[HSE] Fe2Ge (I4/mmm), (0 0 1) slab, 11.6 Å thick film: work function = 4.03 eV
[r²SCAN+SOC] PtSSe, Br atom occupying a Se lattice site in a sheet, 1-in-12 replacement (remark: doubtful: it includes the strain energy of another functional's geometry): substitution energy = 1.03 eV
[MACE-MPA-0 (machine-learned potential)] ordered W1.5Mo0.5Cr (P4/mmm), (1 1 0) slab, 8.6 Å thick film: surface energy = 2.98 J/m2
[PBEsol+D3(BJ)] Rb2CdSnCl6 (R-3), Ba substituting for Rb, 1 in 8 (remark: doubtful: it includes the strain energy of another functional's geometry): substitution energy = -0.74 eV
[r²SCAN] WNi3 (P6_3/mmc): density of states within about 0.2 eV of the Fermi level = 0.913 states/eV per atom
[PET-OMat-S (machine-learned potential)] LiFeSn2O6 (C2/c) (remark: not the ground state): bulk modulus = 99 GPa
[r²SCAN] Mg4YCu2 (R-3m), (10-11) surface, 12.2 Å film: work function = 3.70 eV
[GGA-PBEsol] Mg3YZn3 (P63/m), (0001) surface, 6.8 Å film: work function = 3.86 eV
[TASK] SrCaSb (I4/mmm): calculated band gap = 0.78 eV
[GGA-PBEsol] MnFe3 (P6_3/mmc), (0001) slab, 9.7 Å thick film (remark: doubtful): density of states within about 0.2 eV of the Fermi level = 1.122 states/eV per atom, spin polarisation near the Fermi level = -14.59 %, largest spin moment on one atom = 2.150 μB
[LDA] CuGaSn2O6 (R3), Hg atom occupying a Ga lattice site, 1-in-4 replacement (remark: doubtful: it includes the strain energy of another functional's geometry): substitution energy = 3.03 eV
[r²SCAN] Ti2IrPtCu2Al2 (P-4m2), neutral Cu vacancy defect (site 1 of 2), calculated in a cell of 32 atoms: mean outward shift of the defect site's first shell of neighbours = -0.064 Å, largest shift of a host atom = 0.121 Å